Computed values

| compound | system | functional | remark | initial-state chemical shift of the Y 3d binding energy with respect to the defect-free host, averaged over 2 atoms located 3.3 Å from the center of the defect [eV] | Y 3d XPS binding energy shift from the pristine host (initial-state approximation, one atom 3.6 Å away from the defect center) [eV] | Y 3d XPS binding energy shift from the pristine host (initial-state approximation, one atom 3.7 Å away from the defect center) [eV] | Y 3d XPS binding energy shift from the pristine host (initial-state approximation, one atom 4.1 Å away from the defect center) [eV] | Y 3d XPS binding energy shift from the pristine host (initial-state approximation, one atom 4.3 Å away from the defect center) [eV] | Y 3d XPS binding energy shift from the pristine host (initial-state approximation, one atom 4.4 Å away from the defect center) [eV] |
|---|---|---|---|---|---|---|---|---|---|
| cubic Y2O3 | aluminum substituting for yttrium complexed with fluorine substituting for oxygen, Y site (6 × O, 2.25–2.33 Å), q = -1 | r2SCAN | such values missed their lab check, which had only other elements | -0.16 | 0.04 | -0.37 | -0.37 | -0.43 | -0.26 |